First-principles data

[GGA-PBEsol] silicon (001) (clean, 2x1 reconstruction), band of the antisymmetric Si-H stretch of SiH3 bonded to Si (2 modes per cell) at the reacting site after the step SiH4(g) → SiH3* + H* (at the two atoms of one dimer (bare Si and bare Si)), 2.4 nm² surface cell (remark: the product may have lower forms): d_avg of the bonds involved in the stretching mode = 1.499 Å
[r2SCAN+rVV10] α-cristobalite SiO2(101) surface with 4.9 single silanol groups per nm², band of the O-H stretch of OH bonded to Si (3 modes per cell) at the reacting site after the step Hf-O-H* + ZrCl4 → Hf-O-ZrCl3* + HCl (earlier: HfCl4 binds at O-H and loses Cl as HCl, then H2O replaces the grafted group's Cl with OH, releasing HCl (three times)), 1.6 nm² surface cell (remark: the product may have lower forms): d_avg of the bonds involved in the stretching mode = 0.964 Å, interatomic force constant along the bond axis, from the Cartesian Hessian = 49.1 eV/Å²